DFT results

formula; symmetry; system; theory; remark; calculated E_g [eV]; measured
Mg2HfGa5; I4/mmm; (100) surface, 4.0 Å film; HISS; -; 0.00; -
triclinic Ti₈Ru₅Ir; P1, triclinic; -; DFT-PBEsol; -; 0.00; -
(010)-oriented orthorhombic ordered AgTe₀.₅SSe₀.₅ surface; Cmc2₁, orthorhombic; 12.6 Å thin film; hybrid DFT (HSE06); -; 2.14; -
Hf2CSn; R3m; (11-20) surface, 8.2 Å film; hybrid DFT (HSE06); -; 0.00; -
(100)-oriented monoclinic Ge₁₁C surface; C2, monoclinic; 8.1 Å thin film; DFT-PBEsol; -; 0.00; -
monoclinic Ca₆O₅F; C2/m, monoclinic; -; hybrid DFT (HSE06); -; 0.00; -
orthorhombic ZrCoCu₂; Fmmm, orthorhombic; -; hybrid DFT (HSE06); -; 0.00; -
(100)-oriented orthorhombic ordered PbSe₀.₇₅Te₀.₂₅ surface; Imm2, orthorhombic; 12.4 Å thin film; DFT (LDA); -; 0.66; -
CsInBr3; Fm-3m; -; hybrid DFT (HSE06); -; 1.61; -
(110)-oriented monoclinic Ba₂Ta₂O₇ surface; C2/m, monoclinic; 6.2 Å thin film; hybrid DFT (HSE06); -; 5.24; -
monoclinic Ge₂Bi₃SbTe₈; Pm, monoclinic; -; hybrid DFT (HSE06); -; 0.90; -
rhombohedral Ga₂Al₂N₃P; R3m, rhombohedral; -; HISS; -; 0.00; -
CsRbCaCl4; -; (100) film, about 8 Å thick, with Sr for the outermost Ca; hybrid DFT (HSE06); -; 5.70; -
(11-20)-oriented rhombohedral Co₂Ag₂Cu surface; R3m, rhombohedral; 8.0 Å thin film; DFT-PBEsol; -; 0.00; -
(11-20)-oriented rhombohedral V₃Ru₄Zn surface; R-3m, rhombohedral; 8.4 Å thin film; hybrid DFT (HSE06); -; 0.00; -
hexagonal CaCd₂; P6₃/mmc, hexagonal; -; DFT-PBEsol; -; 0.00; -
monoclinic CsSbF₄ (cesium tetrafluoroantimonate(III)); C2, monoclinic; -; hybrid DFT (HSE06); -; 5.71; -
monoclinic Sr₂FeNbO₆ (strontium iron niobate); P2₁/c, monoclinic; -; PBEsol+DMFT; not the ground state; 2.60; Sr2FeNbO6 (cubic double perovskite, Fm-3m): band gap = 2.06 eV
(100)-oriented orthorhombic LiFeO₃ surface; Pnna, orthorhombic; 4.8 Å thin film; hybrid DFT (HSE06); not the ground state; 1.45; -
Ru2CuAl3; P4/nmm; (100) surface, 6.3 Å film; hybrid DFT (HSE06); -; 0.00; -
(11-20)-oriented rhombohedral Ag₂Cu₄Al surface; R3m, rhombohedral; 6.8 Å thin film; optB88-vdW; -; 0.00; -
Lu2O3; R-3c; (0001) surface, 4.9 Å film; HISS; -; 3.69; bulk Lu2O3 (cubic, Ia-3): band gap = 5.8 eV
SrZnGa2Sn; Imm2; (100) surface, 4.5 Å film; HISS; -; 0.00; -
LiFeCl4; I-4; (100) surface, 8.4 Å film; hybrid DFT (HSE06); -; 3.57; -